crystal & case & method & remark & E$_{ads}$ for reactive adsorption from the gas phase (negative if exothermic) [eV] \\
\hline
ZrCl$_{4}$ on the hydroxylated ($\bar{1}$11) facet of monoclinic-phase HfO$_{2}$ bearing both terminal (2.3 nm⁻²) and bridging (2.3 nm⁻²) OH & coverage 0.76 per nm², reacted: split into ZrCl3 (on Hf and O) and Cl (on Hf), 1 Zr-Cl bond opened & ωB97M-V//r2SCAN+rVV10 & not checked against measurements; other products may be lower & -3.29 \\
BuPO3H2 adsorbed on dried amorphous SiO2, with strained, exposed Si and 1.4 free OH per nm² & coverage 0.69 per nm², reacted: split into C4H10PO3 (on Si) and H (on O), 1 O-H bond opened & RPBE-D3//r2SCAN+rVV10 & the same calculation in r2SCAN+rVV10 missed its lab check; one small patch, and a learned potential made the glass; the surface is metastable, as it has a lower form; other products may be lower & -3.11 \\
MoOCl4 adsorbed on bare Si(100), with buckled dimers (p(2×2)) & coverage 0.85 per nm², reacted: split into MoOCl2 (on Si) and 2 × Cl (on Si), 2 Mo-Cl bonds opened & rev-vdW-DF2//r2SCAN+rVV10 & the same calculation in r2SCAN+rVV10 missed its lab check; other products may be lower & -4.74 \\
hexafluoroacetylacetone (enol) adsorbed on bare α-Al2O3(0001) & coverage 0.73 per nm², reacted: split into C5HO2F6 (on Al) and H (on O), 1 O-H bond opened & RPBE-D3//r2SCAN+rVV10 & not checked against measurements; other products may be lower & -2.60 \\